{"compound": "PdCu₃", "space_group": "R3̄m, no. 166", "method": "GGA-PBEsol", "density of states within about 0.2 eV of the Fermi energy [states/eV per atom]": 0.359, "mean Fermi velocity ⟨v_F⟩ [10⁵ m/s]": 7.927}
{"compound": "B1 MgSe", "system": "under uniaxial strain of -4.5% in the [111] direction", "method": "DD-r2SCANH", "calculated bandgap [eV]": 3.02, "measured": "unstrained MgSe (zinc blende, F-43m): band gap 4.05 eV (300 K)"}